Calculated properties

compound  space group  theory  result
TlNpH2F8  P-1  r2SCAN+rVV10  formation energy relative to the convex hull 68 meV atom⁻¹; atomisation energy per atom 4.27 eV atom⁻¹; crystallographic density D_x 5.63 g/cm³; formation energy with SOC -2.683 eV atom⁻¹
ZrCuSn  P63mc  r2SCAN  total DOS at the Fermi energy calculated with SOC 0.38 per eV per atom
LiBaLaSe3  Cmcm  r2SCAN+rVV10  NN Li–Se separation 2.53 angstrom; NN La–Se separation 2.98 angstrom; NN Ba–Se separation 3.28 angstrom
Zr4ON  C2/c  r2SCAN  absolute value of the nuclear quadrupole coupling constant of nitrogen 0.451 MHz; maximum nitrogen nuclear quadrupole resonance (NQR) frequency 0.383 MHz
Pd7GeP2  I4/mmm  r2SCAN  phosphorus 3p occupation number per atom 3.5; phosphorus 3p band centre (filled states only, Fermi level at zero) -5.57 eV
Y4SbAs2  Cmcm  r2SCAN+rVV10  average volume per atom 27 Å³ per atom
K3Ni(CO3)(PO4)  Pmmn  r2SCAN+U shifted to the HSE06 gap  direct absorption onset at α = 1 μm⁻¹ 5.66 eV; computed E_onset − E_g 0.05 eV; direct absorption onset at α = 10 μm⁻¹ 5.86 eV; 589 nm absorption coefficient due to k-conserving transitions 0.00 per μm; ideal solar cell efficiency η (thickness L = 0.5 μm, direct absorption) 0.0 %
Ta6NbW2  C2/m  r2SCAN  Ta 5d PDOS at E_F (states/eV/Ta atom) 0.91; Nb 4d PDOS at E_F (states/eV/Nb atom) 0.84; W 5d PDOS at E_F (states/eV/W atom) 0.53